Computed values

According to r2SCAN+rVV10, a free-standing (-101) slab of monoclinic (P21/c) Hf0.5Zr0.5O2 with 8 cation layers (alternating planes of hafnium and zirconium, uptake of 1 NH3 per 35 Å² cell on each face) (remark: not checked against measurements) has a surface relaxation of the metal-layer spacing d_1,2 compared with the bulk crystal (first layer outermost, mean of both surfaces) of -6.6 %, a surface relaxation of the metal-layer spacing d_2,3 compared with the bulk crystal (first layer outermost, mean of both surfaces) of 0.6 %, a surface relaxation of the metal-layer spacing d_3,4 compared with the bulk crystal (first layer outermost, mean of both surfaces) of 0.7 % and a surface relaxation of the metal-layer spacing d_4,5 compared with the bulk crystal (first layer outermost, mean of both surfaces) of -0.9 %.
At the r2SCAN+rVV10 level, an unsupported (001) nanosheet comprising 6 cationic layers of t-ZrO2 (P42/nmc) (indexed in a 3.6 × 3.6 × 5.2 Å basis, double-sided HF adsorption, 2 per side per 26 Å² cell) (remark: not checked against measurements; it may have no barrier to the lower form; only metastable) shows a surface relaxation of the metal-layer spacing d_1,2 compared with the bulk crystal (first layer outermost, mean of both surfaces) of 7.1 %, a surface relaxation of the metal-layer spacing d_2,3 compared with the bulk crystal (first layer outermost, mean of both surfaces) of -1.2 % and a surface relaxation of the metal-layer spacing d_3,4 compared with the bulk crystal (first layer outermost, mean of both surfaces) of -0.8 %.
According to r2SCAN+rVV10, an unsupported (110) nanosheet comprising 6 cationic layers of t-HfO2 (P42/nmc) (indexed to lattice parameters 3.6, 3.6 and 5.2 Å, both faces N-substituted, each with 1 × (2 N for 3 O) per 26 Å² cell) (remark: not checked against measurements; it may have no barrier to the lower form; only metastable) has a surface relaxation of the metal-layer spacing d_1,2 compared with the bulk crystal (first layer outermost, mean of both surfaces) of -2.7 %, a surface relaxation of the metal-layer spacing d_2,3 compared with the bulk crystal (first layer outermost, mean of both surfaces) of 0.4 % and a surface relaxation of the metal-layer spacing d_3,4 compared with the bulk crystal (first layer outermost, mean of both surfaces) of -0.7 %.